Simulation summary

crystal; symmetry; case; method; result; measured
Pb7MgSe4S4; Cm; -; PET-OMAD-S (machine-learned potential); volume 26.1 Å³ per atom; -
SnFe2Zr; Fm-3m; -; HSE; volume 14.7 Å³ per atom; -
Cu2GeS3; Cmc21; -; r2SCAN+rVV10; electron effective mass m* 0.15 mₑ; -
chalcopyrite GaCuS2; I-42d; -; GGA-PBEsol; "lowest photon energy hν with α ≥ 10 μm⁻¹ 2.125 eV; R at 589 nm 32.17 %; index of refraction at 589 nm 3.566; imaginary refractive index (589 nm) 0.425; index of refraction at 193 nm 2.510; imaginary refractive index (193 nm) 2.232"; refractive index 2.67 (chalcopyrite)
ZnAg2La; R-3m; (10-10) surface, 7.9 Å film; PET-OMAD-S (machine-learned potential); γ_surf 0.69 J/m2; -
InGeS3; P-31m; two-dimensional crystal, 2 layers; r2SCAN+D3(BJ)-ATM; ionization energy 6.49 eV; -
Co2La2Si; R-3m; -; r²SCAN; density of states within about 0.4 eV of the Fermi energy 0.973 states/eV per atom; -
Pt12Mg3Ge; P4/mmm; -; optPBE-vdW; density of states within about 0.4 eV of the Fermi energy 0.700 states/eV per atom; -